DFT results

LaRh2ZnIn2 (Cccm, No. 66) | HSEsol (remark: doubtful: the cell and its end members may not have kept one structure) | mixing enthalpy with respect to P6/mmm LaRh2Zn3 and P6/mmm LaRh2In3: 5.981 meV per atom
La2Rh4Zn5In (Cmmm, No. 65) | DFT-r2SCAN (remark: doubtful: the cell and its end members may not have kept one structure) | mixing enthalpy with respect to P6/mmm LaRh2Zn3 and P6/mmm LaRh2In3: 5.848 meV per atom
La2Rh4ZnIn5 (Cmmm, No. 65) | DFT-r2SCAN (remark: doubtful: the cell and its end members may not have kept one structure) | mixing enthalpy with respect to P6/mmm LaRh2Zn3 and P6/mmm LaRh2In3: 3.002 meV per atom